Within r2SCAN, CoHf2As (P2_1/m) is found to have a compression modulus of 148 GPa.
ZrMnI6 (P-31c) was studied in r²SCAN+rVV10, where its compression modulus equals 15 GPa.